Compound, Space group, Case, Method, Result
tetragonal Ag3TiAl4, "P4/mmm, no. 123", using the Ag3CoAl4 cell parameters, r2SCAN+rVV10, density of states within about 0.2 eV of the Fermi level 0.255 states/eV per atom
tetragonal W4Al3, "I4/mmm, no. 139", -, MS0, density of states within about 0.2 eV of the Fermi level 0.499 states/eV per atom
NbC, P-6m2, -, r²SCAN, density of states within about 0.2 eV of the Fermi level 0.791 states/eV per atom; mean Fermi velocity 3.701 10⁵ m/s
1T-titanium diselenide, -, -, HLE17, density of states within about 0.2 eV of the Fermi level 0.247 states/eV per atom; mean Fermi velocity 2.600 10⁵ m/s
monoclinic InAl3N2As2, "Cm, no. 8", -, r²SCAN, density of states within about 0.2 eV of the Fermi level 0.086 states/eV per atom
rhombohedral KNa2Hg3SbP, "R3m, no. 160", using the KNa2Au3SbP cell parameters, WC, density of states within about 0.2 eV of the Fermi level 0.625 states/eV per atom
tetragonal IrCu8, "I4/mmm, no. 139", -, PBEsol, density of states within about 0.2 eV of the Fermi level 0.470 states/eV per atom; shear modulus (Hill average) 60.94 GPa; Young's modulus (Hill average) 164.9 GPa; elastic constant C11 301.9 GPa; elastic constant C12 98.07 GPa; elastic constant C13 164.8 GPa
Y3RhZn2, P4/mmm, -, PBEsol, "density of states within about 0.2 eV of the Fermi level 0.715 states/eV per atom; Drude plasma energy (mean over directions) 4.171 eV; Drude plasma energy (in the basal plane) 4.607 eV; Drude plasma energy (along c) 3.121 eV; resistivity times mean free path, ρλ (mean over directions) 13.10 10⁻¹⁶ Ω m²; resistivity times mean free path, ρλ (in the basal plane) 10.88 10⁻¹⁶ Ω m²"
TaAuZn2, Fm-3m, -, HSEsol+SOC, density of states within about 0.2 eV of the Fermi level 0.417 states/eV per atom; mean Fermi velocity 3.802 10⁵ m/s
Ti4Cr, I4/m, -, BLYP, density of states within about 0.2 eV of the Fermi level 1.458 states/eV per atom
monoclinic PdNb2Te6, "C2/m, no. 12", -, optB88-vdW, density of states within about 0.2 eV of the Fermi level 0.296 states/eV per atom
monoclinic W2TiC3, "Cm, no. 8", -, r2SCAN+SOC, density of states within about 0.2 eV of the Fermi level 0.485 states/eV per atom
Ba2YZrO6, C2/m, +1.2% biaxial strain in the (001) plane, optB86b-vdW, density of states within about 0.2 eV of the Fermi level 1.046 states/eV per atom
orthorhombic dititanium oxide (Ti2O), "Pnnm, no. 58", using the Zr2O cell parameters, r2SCAN+SOC, density of states within about 0.2 eV of the Fermi level 0.589 states/eV per atom
rhombohedral NaZr2BiTe2, "R-3m, no. 166", -, HISS, density of states within about 0.2 eV of the Fermi level 0.289 states/eV per atom
orthorhombic MgZr3, "Pmmn, no. 59", -, MS-PBEl, density of states within about 0.2 eV of the Fermi level 0.938 states/eV per atom